Calculated properties

Compound, Case, Functional, Remark, Result
"bare Si(100), with buckled dimers (p(2×2))", "N atom (bonded to N and C, and to Si of the surface) of intact adsorbed benzotriazole, coverage 0.85 per nm²", r2SCAN ΔSCF on r2SCAN+rVV10 geometries, "not checked against measurements; less sure, as electrons probably drifted into a level that the hole pulls down", core-level N 1s binding-energy shift (relative to N bonded to N and C in gaseous benzotriazole) 0.87 eV; final-state (screening) part of the N 1s shift (relative to N bonded to N and C in gaseous benzotriazole) -2.38 eV
"β-Si3N4(0001) surface with OH and NH densities of 6.0 and 6.0 nm⁻², respectively", "reaction OH* + EtOH → OEt* + H2O (EtOH = ethanol), cell footprint 1.50 nm²", r2SCAN+rVV10, this method missed its lab check on barriers; the slab has a lower form, Ea from the adsorbed state 2.20 eV; transition-state energy referenced to the reactants at infinite separation 1.41 eV